AgTe₃ (Im3̄m, No. 229)
functional: r2SCAN meta-GGA
rms Fermi velocity: 8.88 10⁵ m/s
unscreened plasma frequency along a: 6.53 eV
plasma frequency along the b axis: 6.53 eV
ωp,c: 6.53 eV

Zr₁₅VO₃₂ (P1, No. 1)
functional: r²SCAN+U
bulk modulus: 202 GPa

KLi2P (Pmmn)
functional: HSE06 hybrid DFT
computed energy band gap: 1.8 eV

CdGaO(BO₃) (Ccc2, No. 37)
functional: r2SCAN meta-GGA
computed energy band gap: 3.1 eV

BaCuGa (P6₃/mmc, No. 194)
functional: rev-vdW-DF2
formation energy from the elements: -0.3 eV per atom

Tl₄As₂S₅ (Cm, No. 8)
functional: an optimally tuned hybrid with spin-orbit coupling
computed energy band gap: 1.4 eV

Y₃RuO₆ (R3̄, No. 148)
functional: Boltzmann equation in r²SCAN
off-diagonal share of the lattice thermal conductivity at 300 K from r2SCAN Boltzmann transport: 6.22 %
mode-averaged phonon linewidth normalized by frequency at 300 K with the r2SCAN meta-GGA: 1.7 %

Eu₂Os₂B₂C (C2/m, No. 12)
functional: r2SCAN meta-GGA
crystal density: 10.28 g/cm3
energy relative to competing phases: -15 meV atom⁻¹
atomisation energy per atom: 6.17 eV per atom
electronic density of states at the Fermi level N(EF): 0.63 per eV per atom

K₂Fe₄O₇ (P3̄1m, No. 162), gap: HSE06, wavelength: 248, thickness: 500
functional: r²SCAN+U with independent particles and HSE06's gap
polarization anisotropy of the absorption onset: 0.05 eV
linear absorption coefficient at a wavelength of 248 nm: 42.57 per μm
photovoltaic efficiency limit for an absorber thickness of 500 nm: 0.3 %
high-frequency dielectric constant ε∞ in the independent-particle approximation: 4.29
Abbe number: 15.9

TbCoGa₅ (P4/mmm, No. 123)
functional: r2SCAN meta-GGA
bulk modulus: 98 GPa

Hf₃GaC₂ (P6₃/mmc, No. 194), (0001) slab
functional: r2SCAN meta-GGA
surface energy: 2.1 J/m^2

rock-salt CaO (Fm-3m)
functional: full matrix elements in PBEsol, on HSE06's bands
full-matrix-element electron mobility: 92 cm²/Vs

antipovite (Cu₅O₂(PO₄)₂)
functional: r²SCAN+U with independent particles and r²SCAN+U's gap, where absorption reaches 1 per μm
photon energy at α = 1 × 10⁴ cm⁻¹: 2.12 eV

GaAlN2 (P3m1)
functional: r2SCAN meta-GGA
V/N: 11 Å³/atom

MnZnGa (P6₃/mmc, No. 194)
functional: r²SCAN+rVV10, with independent particles
extinction coefficient k of the film at 365 nm: 2.99
n_film(365 nm): 2.50

PbCu2FeSe4 (I-42m)
functional: r2SCAN meta-GGA
bulk modulus: 58 GPa